1. Pd5Eu in #191, +0.5% equibiaxial strain in (0001): DFT-PBEsol calculated bandgap 0.00 eV
2. dibarium trisilicate (Ba2Si3O8) in #4, -1.5% equibiaxial strain in (001): DFT-PBEsol (remark: doubtful: the cell isn't fully relaxed; without LO-TO splitting) maximum zone-center phonon frequency (no LO-TO splitting) 1134 1/cm
3. InAuPd in #107, under uniaxial strain of -1.5% in the [001] direction: DFT-PBEsol DOS near EF (about ±0.2 eV) 0.356 states/eV per atom, mean Fermi velocity ⟨vF⟩ 10.41 10⁵ m/s, strain energy 0.183 meV per atom, σ_uniaxial (tensile > 0) -0.557 GPa
4. IrMo in #51: vdW-DF3-opt2 (remark: doubtful: it includes the strain energy of another functional's geometry) heat of formation -0.32 eV per atom
5. Li4HfSc5 in #123, same cell size and shape as Sc5HfCu4: AM05 DOS near EF (about ±0.2 eV) 1.334 states/eV per atom
6. SnSeO in #144: DFT (LDA) calculated Eg^dir 1.195 eV
7. NiPt6Fe in #123, +3% equibiaxial strain in (001): DFT-r2SCAN DOS near EF (about ±0.4 eV) 1.004 states/eV per atom, degree of spin polarisation around EF -22.61 %, maximum atom-resolved spin moment 3.512 μ_B
8. La2Pd4Ga3Si in P-4m2: DFT-HSE06 average volume per atom 19.4 Å^3/atom